First-principles data

Task: estimate the SOGGA result for a (110)-oriented orthorhombic Y3RhPd2InSn2 surface in Amm2, orthorhombic (d_slab = 7.1 Å).
Answer: vacuum work function 3.46 eV

Q: What does r2SCAN meta-GGA give for an In dopant on an Au site in tetragonal Pt9AuCu2 in P4/mmm, tetragonal (on 1 of 4 sublattice sites)?
A: The density of states N(E) averaged over approximately EF ± 0.4 eV is 0.801 states/eV per atom.

Q: What does SevenNet-l3i5 (machine-learned potential) give for Hf2ZrRu9C3 in P-3m1?
A: The volume per atom is 13.7 Å3/atom.

Q: What does EV93 give for Br substituting for O (site 3 of 3) in Ba2LaRuO6 in P-1 (1 in 18) (remark: not the ground state)?
A: The net spin magnetisation per cell is 7.992 μB and the largest local spin magnetic moment μ_spin is 1.961 μB.

Q: What does r2SCAN meta-GGA give for tetragonal Hf5Te4 in I4/m, tetragonal?
A: The ΔEf is -0.72 eV/atom.

Q: What does revTPSS give for a Ni dopant on an Ir site in tetragonal LaTa2Ir2 in I4/mmm, tetragonal (25% Ni substitution)?
A: The density of states N(E) averaged over approximately EF ± 0.4 eV is 0.782 states/eV per atom.

Q: What does r²SCAN+SOC give for a neutral Ge vacancy (site 1 of 5) in orthorhombic SnGe7Se7Te in Pmm2, orthorhombic (32 atoms per supercell, pure elements as reference) (remark: doubtful: it includes the strain energy of another functional's geometry)?
A: The defect formation energy is 0.02 eV.

Q: What does r²SCAN+rVV10 give for the (10-11) surface of TaCo6Si6 in P6/mmm (7.3 Å film)?
A: The density of states N(E) averaged over approximately EF ± 0.2 eV is 0.624 states/eV per atom.

Task: estimate the r2SCAN meta-GGA result for Bi substituting for Se in BeZnSeTe in R3m (1 in 7).
Answer: cell length a 4.057 Å, lattice parameter c 19.58 Å, avg. dopant–NN distance (4 neighbors) 2.620 Å and relative change in volume per atom 2.622 %

Q: What does N12 give for tetragonal NbNiSi in P4/nmm, tetragonal?
A: The density of states N(E) averaged over approximately EF ± 0.4 eV is 0.698 states/eV per atom.

Q: What does DFT (PBEsol) give for a (100)-oriented orthorhombic Ag2GeSTe2 surface in Cmc2_1, orthorhombic (d_slab = 6.5 Å)?
A: The surface energy σ is 0.19 J m⁻².

Q: What does r2SCAN meta-GGA give for a Zn dopant on a B site in rhombohedral BaB2VO6 in R-3, rhombohedral (on 1 of 8 sublattice sites)?
A: The net spin magnetisation per cell is 3 μB and the largest local spin magnetic moment μ_spin is 0.928 μB.